Simulation summary

| Crystal | Symmetry | System | Functional | Remark | Result |
|---|---|---|---|---|---|
| In2O3 in the amorphous state | - | O atom (bonded to 4 In; 3.90 Å from the defect) at an O vacancy holding two H (charge +2; as one H on metal and a hydroxyl; the missing O was bonded to 4 In; nearest metals In at 2.0 Å, In at 2.3 Å, In at 2.4 Å, In at 3.0 Å and In at 3.7 Å) | HSE06 on r2SCAN geometries | such values missed their lab check; a learned potential made the glass | ¹⁷O C_Q 1.71 MHz |
| Ag | No. 225 | freestanding (110) thin film (t = 3.05 nm), 21-layer slab at 300 K, current in the [1-10] direction | PBEsol + non-self-consistent spin-orbit coupling on rescaled r2SCAN geometries | not checked against measurements | Sharvin conductance per width GSh/W at a Fermi-level offset of -0.2 eV 35.0 G₀/nm; Sharvin conductance per width GSh/W at a Fermi-level offset of -0.1 eV 35.5 G₀/nm; Sharvin conductance per width GSh/W at a Fermi-level offset of +0.1 eV 36.7 G₀/nm; Sharvin conductance per width GSh/W at a Fermi-level offset of +0.2 eV 37.3 G₀/nm |
| the reaction Ru(EtCp)2* → Ru(cyclo[C(CHCH3)CHCHCHCH])(EtCp)* + H* on Ru(0001) precovered with 5.0 O per nm² | - | 1.59 nm² cell | rev-vdW-DF2 | this method missed its lab check on clean surfaces' barriers; the barrier may be too high, as the path starts above the reactants' lowest state | reaction barrier measured from the adsorbed reactant 0.67 eV; change in transition-state energy from the clean surface, with both energies relative to the gas 0.28 eV |
| bulk Ga2O3 | C2/m | etch reaction 1/2 Ga2O3(s) + 3 HCl(g) + CO(g) → GaCl3(CO)(g) + 1.5 H2O(g) | RPBE//r2SCAN+rVV10 | only r2SCAN+rVV10 has a lab check's verdict | overall reaction energy per removed atom -1.17 eV |